otherwise clean Si(001)-2x1 strained in plane by −1.5%, reaction SiH3* → SiH2* + H* (decomposition of an adsorbed fragment; the group's H moves to a surface Si atom that is three or more bonds from its site, and its Si atom bonds to a surface Si atom that is two bonds from its site) at the two atoms of one dimer (Si-SiH3 and Si-H), 2.29 nm² cell
functional: r²SCAN+rVV10
remark: a bare dimer is flat rather than buckled in some state
bond distance of the new H-Si bond in the product state: 1.49 angstrom
Si-Si bond length of the newly formed bond in the product: 2.40 angstrom